DFT results

| Formula | System | Functional | Remark | Result |
|---|---|---|---|---|
| amorphous InGaZnO4 | O atom (neighbours Ga at 1.94 Å (which has 5 O), In at 2.28 Å (6 O), In at 2.33 Å (5 O), Zn at 2.34 Å (5 O), In at 2.43 Å (6 O)), defect-free, quenched sample 6, 1 eV broadening, energy scale calibrated to ZnO's measured peak | LAK with a full core hole on r2SCAN geometries | such values missed their lab check; a learned potential made the glass | onset of the O K-edge absorption (where the cross-section reaches 0.25 Mb) 531.83 eV; centroid of the O K-edge absorption (over 528 to 548 eV) 537.97 eV; peak energy of the O K-edge absorption (1st of 3 peaks) 533.4 eV; peak energy of the O K-edge absorption (2nd of 3 peaks) 534.9 eV; peak energy of the O K-edge absorption (3rd of 3 peaks) 537.3 eV |
| a-In-Zn-O (cation ratio In:Zn = 1:1) | O atom (neighbours Zn at 2.08 Å (which has 4 O), In at 2.11 Å (5 O), In at 2.23 Å (6 O), In at 2.25 Å (5 O)), no defects, quench #2, broadening = 1 eV, energy calibrated to expt. ZnO peak | r2SCAN with a full core hole | such values missed their lab check; a learned potential made the glass | onset of the O K-edge absorption (where the cross-section reaches 0.25 Mb) 531.41 eV; centroid of the O K-edge absorption (over 528 to 548 eV) 538.20 eV; peak energy of the O K-edge absorption (1st of 3 peaks) 532.8 eV; peak energy of the O K-edge absorption (2nd of 3 peaks) 537.2 eV; peak energy of the O K-edge absorption (3rd of 3 peaks) 542.6 eV |
| amorphous InGaZnO_x (In/Ga/Zn molar ratio 2/2/1) | O atom (neighbours Ga at 1.87 Å (which has 4 O), Ga at 1.87 Å (5 O), Ga at 1.90 Å (5 O)), no defects, quench #2, broadening = 1 eV, energy calibrated to expt. ZnO peak | r2SCAN with a full core hole | such values missed their lab check; a learned potential made the glass | onset of the O K-edge absorption (where the cross-section reaches 0.25 Mb) 533.35 eV; centroid of the O K-edge absorption (over 528 to 548 eV) 538.62 eV; peak energy of the O K-edge absorption (1st of 2 peaks) 535.6 eV; peak energy of the O K-edge absorption (2nd of 2 peaks) 537.8 eV |
| amorphous form of Ga₂O₃ | O atom (neighbours Ga at 1.82 Å (which has 4 O), Ga at 1.98 Å (5 O), Ga at 2.00 Å (5 O)), no defects, quench #4, broadening = 1 eV, energy calibrated to expt. ZnO peak | LAK with a full core hole on r2SCAN geometries | such values missed their lab check; a learned potential made the glass | onset of the O K-edge absorption (where the cross-section reaches 0.25 Mb) 532.22 eV; centroid of the O K-edge absorption (over 528 to 548 eV) 539.04 eV; peak energy of the O K-edge absorption (1st of 4 peaks) 533.7 eV; peak energy of the O K-edge absorption (2nd of 4 peaks) 536.9 eV; peak energy of the O K-edge absorption (3rd of 4 peaks) 540.9 eV; peak energy of the O K-edge absorption (4th of 4 peaks) 546.3 eV |
| amorphous InGaZnO_x (In/Ga/Zn molar ratio 5/1/6) | O atom (of a hydroxyl; neighbours Zn at 2.10 Å (which has 4 O), In at 2.28 Å (5 O), In at 2.36 Å (6 O); H at 0.998 Å; 1.0 Å from the defect) at interstitial H (charge +1; as a hydroxyl; nearest metals Zn at 2.5 Å, In at 2.6 Å, In at 2.7 Å, In at 3.1 Å and Ga at 3.2 Å), broadening = 1 eV, energy calibrated to expt. ZnO peak | r2SCAN with half a core hole | such values missed their lab check; a learned potential made the glass | onset of the O K-edge absorption (where the cross-section reaches 0.25 Mb) 532.65 eV; centroid of the O K-edge absorption (over 528 to 548 eV) 539.90 eV; peak energy of the O K-edge absorption (1st of 3 peaks) 535.4 eV; peak energy of the O K-edge absorption (2nd of 3 peaks) 539.5 eV; peak energy of the O K-edge absorption (3rd of 3 peaks) 541.6 eV |
| amorphous InGaZnO_x (In/Ga/Zn molar ratio 1/1/4) | O atom (neighbours Zn at 1.97 Å (which has 4 O), Ga at 1.98 Å (5 O), Zn at 2.01 Å (4 O), Zn at 2.05 Å (4 O)), no defects, quench #2, broadening = 1 eV, energy calibrated to expt. ZnO peak | r2SCAN with half a core hole | such values missed their lab check; a learned potential made the glass | onset of the O K-edge absorption (where the cross-section reaches 0.25 Mb) 531.97 eV; centroid of the O K-edge absorption (over 528 to 548 eV) 539.02 eV; peak energy of the O K-edge absorption (1st of 3 peaks) 534.7 eV; peak energy of the O K-edge absorption (2nd of 3 peaks) 537.7 eV; peak energy of the O K-edge absorption (3rd of 3 peaks) 540.4 eV |